First-principles data

anion dissociation (GeBrI3⁻ → GeI3⁻ + Br, gas phase); ωB97M-V//ωB97X-D3(BJ) (remark: not checked against measurements); 0 K dissociation energy: 1.63 eV
gold cluster containing 6 atoms, supported on ruthenium(0001), unreacted with the surface; PBEsol (remark: the same calculation in r2SCAN+rVV10 missed its lab check; a larger cell may hold a lower, longer shape); energy of the heaped or upright form less the flat-lying form: 0.49 eV
gaseous SiH2(OMe2), name: (dimethyl ether)dihydridosilicon; r2SCAN-D4//ωB97X-D3(BJ) (remark: not checked against measurements); first vertical ionization energy: 7.45 eV; adiabatic ionisation energy: 6.68 eV; adiabatic electron affinity (AEA) with the anion as a loose complex of fragments: 0.68 eV; VDE of the anion (dissociated into weakly bound fragments): 1.59 eV
TiN (titanium mononitride) (space group Fm-3m, No. 225), one Ar atom captured by the N monovacancy; r2SCAN (remark: not checked against measurements; the small cell strains the interstitial, raising its energy); log₁₀ c_v for 50% Ar trapping at 100 °C (c_v in vacancies per host atom): -88.4; log₁₀ c_v for 50% Ar trapping at 400 °C (c_v in vacancies per host atom): -48.6; log₁₀ c_v for 50% Ar trapping at 800 °C (c_v in vacancies per host atom): -30.1
Si-terminated TiSi(210) slab (bulk axes b < c < a) with adsorbed cyclic CH(SiH3)CHCHCHCH; detailed balance with unit sticking on optB88-vdW//rev-vdW-DF2 (remark: the same calculation in rev-vdW-DF2 missed its lab check on binding energies); log10 k_des(200 °C) in s⁻¹: 1.6; log10 k_des(300 °C) in s⁻¹: 4.6; log10 k_des(400 °C) in s⁻¹: 6.6
GaAl7N8 (space group Cm), Er on Ga's site, an ordered alloy; r2SCAN with HSE06 band edges + a polaron self-interaction correction; 0–0 transition energy for electron capture starting from charge state +1: 4.82 eV; relaxation energy for electron capture in charge state +1: 0.62 eV; mean phonon energy E_ph for capture of an electron by the +1 charge state: 70 meV; Huang–Rhys factor (lower bound) for electron capture in the +1 charge state: 8.9; classical CC-diagram barrier to nonradiative electron trapping by a defect of charge +1: 7.10 eV; PL band width W(300 K) for electron capture by the +1 state: 0.53 eV
Si4O5N2 on (001) silicon, Si dangling bond (backed by three Si, a model of the Pb1 centre) near the interface, 1.1 Å into the Si from interface 2; TASK (remark: one site in one model; one charge is only metastable; the same calculation in HSE06 failed its lab check); ε(+1/0) − E_VBM, Si: -0.18 eV
adsorbate-free GaAs(110), etch step HCl(g) → Cl (on 1 Ga) + H (on 1 As) (HCl splitting its H-Cl bond, starting over Ga and As), 1.35 nm² cell; r2SCAN+rVV10; barrier ZPE correction (referenced to the adsorbed initial state): -0.07 eV; change in zero-point energy from the separated reactants to the transition state: -0.04 eV; zero-point vibrational energy (ZPVE) correction to the pre-reaction adsorption energy: 0.03 eV; ΔZPE of reaction, from isolated reactants to product: 0.05 eV
ZrO2, tetragonal, S.G. P42/nmc, clamped to the polar phase's (111) plane at -2% biaxial strain, in its own lowest orientation; r2SCAN+rVV10; ECN(Zr): 6.6; average bond length l_av of Zr: 2.147 Å; ECN(O): 3.3; average bond length l_av of O: 2.146 Å
InGaZnO4 (amorphous, low density, 5.53 g/cm³), O atom (bonded to 1 Ga and 3 Zn; 3.66 Å from the defect) at an O vacancy holding two H (charge 0; as two H on metals; the missing O was bonded to 1 Ga and 2 Zn; nearest metals Zn at 1.7 Å, Ga at 2.2 Å, Zn at 2.6 Å, Zn at 3.3 Å and Ga at 3.7 Å); r2SCAN (remark: such values missed their lab check; a learned potential made the glass; includes a lasting rearrangement of the glass); C_Q (e²qQ/h) of ¹⁷O: 2.17 MHz; quadrupolar asymmetry parameter η_Q: 0.49
subsurface O interstitial in NiAl(110) (Al/Ni termination), the most weakly bound atom of an adsorbed layer of 10.0 O atoms/nm² (7 per cell), with the others left on the surface, most stable site 2.15 to 4.3 Å deep; RPBE on rescaled rev-vdW-DF2 geometries (remark: the same calculation in rev-vdW-DF2 missed its lab check on pure metals); energy relative to adsorbed O: 1.91 eV
a 5-layer stack of WS2 in AbA BaB CbC BcB CbC stacking, sites lettered from the bottom, anions in capitals; HSE06 on r2SCAN+rVV10 geometries (remark: not checked against measurements); computed energy gap: 1.69 eV
a-SiO2 surface, OH coverage 4.1 nm⁻², reaction (O)2Hf(NEtMe)2* + H2O → (O)2Hf(NEtMe)(OH)* + HNEtMe (co-reactant's ligand exchange; following O-H* + Hf(NEtMe)4 → O-Hf(NEtMe)3* + HNEtMe and then O-H* + O-Hf(NEtMe)3* → (O)2Hf(NEtMe)2* + HNEtMe; the grafted Hf is bonded to two O of the surface), 1.45 nm² cell; HSE06-D3(BJ)//r2SCAN+rVV10 (remark: not checked against measurements; one patch of a glass that a learned potential made; the reference surface relaxed to a lower form); pre-reaction adsorption energy, negative when bound: -0.76 eV; reaction energy from separated reactants to separated products: -0.18 eV; reaction energy from separated reactants to separated products, best site found: -0.41 eV; energy of reaction from isolated reactants to adsorbed products, before any product desorbs: -1.29 eV; energy of desorption of the gaseous product: 1.11 eV
Ir in place of one Si atom 3.1 Å below the Si-terminated C54-TiSi2(111) surface, axes a < b < c; rev-vdW-DF2 (remark: this method missed its lab check on pure metals; the clean surface is partly reconstructed); substitutional energy of Ir at the Si site (μ_Ir and μ_Si from the pure solids): 0.30 eV; solute segregation energy (zero at the corresponding site 4.4 Å deep, negative where this site is more stable): -0.28 eV
adsorbate-free α-Al2O3(0001), band of the antisymmetric C-H stretch of CH3 bonded to Si (the higher in wavenumber of 2 such; 3 modes per cell) at the reacting site after the step SiMe3(NMe2) → SiMe3* + NMe2*, 1.4 nm² cell; PBEsol (remark: not checked against measurements; the product may have lower forms; rough, from few k-points); infrared band strength per cell, summed over the two in-plane axes: 0.9 km/mol
Mo(110), with half a layer of O in threefold hollows (2×1), surface Mo atom (bonded to O and 10 Mo, and to O and C of the adsorbate; 1.1 Å below the adsorbate-free surface's top heavy atom) beside reacted tricarbonyl(1,3-cyclohexadiene)ruthenium (split into C8H8O2Ru (on Mo and O) and CO (on Mo)), coverage 0.89 per nm²; PBEsol ΔSCF on r2SCAN+rVV10 geometries (remark: its lab check passed, but had no case like this; other products may be lower); Mo 3d5/2 binding energy (referenced to the Fermi level, calibrated to one measured line): 228.23 eV; molybdenum 3d5/2 core-electron binding energy shift (ΔCEBE) from the same level in the substrate: 0.33 eV
4H-polytype SiC(11-20) otherwise covered by H, reaction H(g) + CH3* → CH4(g) (abstraction by a radical) at a surface Si atom, a neighbouring C bears H, 1.07 nm² cell; RPBE//r2SCAN+rVV10 (remark: not checked against measurements); reaction energy from separated reactants to separated products: -1.51 eV
amorphous TiO2 with 4.1×10¹⁴ OH/cm², bis(ethylcyclopentadienyl)ruthenium adsorbed on a full inhibitor layer of trimethoxy(propyl)silane (bound by Si(nPr)(OMe)3 + H* → SiC5H13O2* + CH4O; 2.0 per nm²), less one molecule per cell,, 1.46 nm² cell; transition-state theory on HSE06-D3(BJ)//r2SCAN+rVV10 (remark: not checked against measurements; one patch of a glass that a learned potential made; with estimated vibrations); activation energy for molecular desorption from the Arrhenius equation at 250 °C: 0.98 eV; decadic logarithm of the molecular desorption rate constant in s⁻¹ at 150 °C: 6.5; decadic logarithm of the molecular desorption rate constant in s⁻¹ at 250 °C: 8.8; decadic logarithm of the molecular desorption rate constant in s⁻¹ at 350 °C: 10.3
Al3Sc (scandium trialuminide) (space group Pm-3m, No. 221), Al-on-Sc antisite defect (Al(Sc)); r2SCAN + dilute-defect thermodynamics with r2SCAN vibrations (remark: not checked against measurements); log10 c_eq (per lattice site) at 400 °C, stoichiometric composition: -13.1; log10 of the equilibrium defect concentration per lattice site at 400 °C with 0.2 at.% excess Al: -3.5; log10 of the equilibrium defect concentration per lattice site at 400 °C with 0.2 at.% excess Sc: -22.2
HF-aided breaking of the Si-Cl bond of SiCl2(OH)-Cl by H2O under aqueous conditions, 3 further explicit waters, etchant at 1 mol/L, associative path; ωB97M-V/SMD//B3LYP-D4 (remark: this method missed its lab check); Gibbs free energy of the product complex relative to the separated reactants at 25 °C: -15.0 kJ mol⁻¹
gas-phase dissociative ionization e⁻ + Hdmap → CH3CH(CH2)OH + NMe2⁺ + 2 e⁻, parent molecule: 1-dimethylamino-2-propanol; r2SCAN-D4//ωB97X-D3(BJ) (remark: a ground state's spin is unsure; the ion is taken intact, though it has a lower isomer); thermodynamic threshold (T = 0 K): 11.64 eV
a-In–Ga–Zn–O with cation ratio In:Ga:Zn = 2:1:1, O atom (neighbours Zn at 1.96 Å (which has 4 O), In at 2.09 Å (6 O), In at 2.10 Å (6 O)), defect-free, quenched sample 2, 1 eV broadening, energy scale calibrated to ZnO's measured peak; LAK with a full core hole on r2SCAN geometries (remark: such values missed their lab check; a learned potential made the glass); X-ray absorption onset E_onset at the O K edge (0.25 Mb criterion): 531.36 eV; O K-edge absorption centroid position in the 528–548 eV window: 538.21 eV; energy of the 1st of 3 peaks in the oxygen K-edge X-ray absorption spectrum: 533.5 eV; O K-edge photoabsorption peak location (no. 2 of 3): 537.4 eV; O K-edge photoabsorption peak location (no. 3 of 3): 547.4 eV
F-decorated Σ5 (210)[001] symmetric tilt GB in face-centred cubic Cu, substituting for Cu, 1.17 solute atoms per nm²; r2SCAN + Landauer transport (remark: this method missed its lab check on pure metals' clean boundaries); excess specific resistance relative to the clean boundary: 0.113 fΩ m²; areal resistance: 0.255 fΩ m²; electron reflection coefficient R (mean): 22.8 %; area-normalised Landauer conductance, G/A: 0.8939 ×10¹⁵ S/m²
LuOs2 (space group P63/mmc), r2SCAN structure; PBEsol; ρ₀λ product along a (constant mean free path approximation): 15.2 ×10⁻¹⁶ Ω m²; c-axis ρ₀λ figure of merit in the constant-mean-free-path approximation: 6.30 ×10⁻¹⁶ Ω m²; ρ×λ figure of merit (constant mean free path, from the isotropic average of the conductivity tensor): 10.3 ×10⁻¹⁶ Ω m²
gadolinium-doped Al0.83Sc0.17N, rocksalt phase, doping level 4.17% of cation sites, stress-free, one quasi-random Al38Sc8Gd2N48 cell; r2SCAN+rVV10 (remark: this method missed its lab check); energy difference from the wurtzite phase, E − E_wurtzite: 271.7 meV per formula unit
cubic BAs (space group F-43m), vacancy of As, in its lowest form at each charge; DD-r2SCAN (remark: the same atoms are lower as another defect; the spin is unsure; not checked against measurements); lowest of the three principal elastic dipole components, charge -1, Fermi level pinned to the VBM (positive = lattice dilation): -4.9 eV; middle eigenvalue of the elastic dipole tensor, charge state -1, E_F at the valence band maximum (positive for lattice expansion): -0.6 eV; highest principal component of the elastic dipole tensor, P_max (charge state -1, Fermi level at the valence band maximum, positive for expansion of the host): -0.6 eV
amorphous gallium zinc oxide with an atomic Ga:Zn ratio of 5:1, O atom (bonded to 2 Ga and 1 Zn; 2.50 Å from the defect) at an O vacancy holding one H (charge -1; as H on metal; the missing O was bonded to 2 Ga and 1 Zn; nearest metals Ga at 1.2 Å, Ga at 1.8 Å, Zn at 2.5 Å, Ga at 3.3 Å and Ga at 3.3 Å); r2SCAN (remark: not checked against measurements; a learned potential made the glass; metals trap two of the electrons, and in HSE06 such forms are almost never as stable as charge +1; without the cell's charged background, about 0.2 eV higher per unit of positive charge; with the core hole its sign may differ); initial-state contribution to the O 1s binding energy shift from the average over O atoms in the defect-free film: -0.47 eV; initial-state ΔBE(O 1s) vs. the same atom without the defect: -0.49 eV
reaction IrO(MeCp)* → Ir(MeCp)* + O* on Ir(111); rev-vdW-DF2 (remark: this method missed its lab check); activation energy from the adsorbed reactant: 0.53 eV
Mn at the coincidence interface of Cu(111) with Ta-terminated trigonal Ta2N(0001), substituting on the most open Cu site, one solute atom per 0.72 nm², matched at 13:9 surface cells, rotated by 13.9°, Ta2N strained by -1.2% and -1.2%; r2SCAN (remark: not checked against measurements; an idealized interface, with no sites tried inside the Ta2N); solute binding energy relative to a substitutional site in bulk Cu, negative if bound: -0.07 eV
monoclinic HfO2 (space group P21/c), interstitial N next to interstitial N, charge -2, at a 3-fold site of O, C1 symmetry, atom: the other of the defect's two N, with 1 N and 4 Hf as neighbours; r2SCAN; on-site force constant along the stiffest axis (all other atoms fixed): 68.6 eV/Å²; intermediate principal value of the onsite force-constant tensor Φ_ii (all other atoms clamped): 18.3 eV/Å²; smallest eigenvalue of the on-site force-constant matrix with all other atoms held fixed: 11.3 eV/Å²
surface reaction WOCl2_ads → WOCl_ads + Cl_ads on single-crystal W(110); rev-vdW-DF2 (remark: this method missed its lab check); activation energy from the adsorbed reactant: 0.23 eV
gas-phase dissociation Ti(OMe)4 → Ti(OMe)3 + OCH3; r2SCAN-D4//ωB97X-D3(BJ) (remark: not checked against measurements); 0 K bond dissociation energy: 4.05 eV